{"formula": "Ti4TaFe", "sg": "No. 12", "xc": "r²SCAN", "V/N [Å³/atom]": 16}
{"formula": "Mg2Ti5C3", "sg": "R-3m", "xc": "r²SCAN", "V/N [Å³/atom]": 14}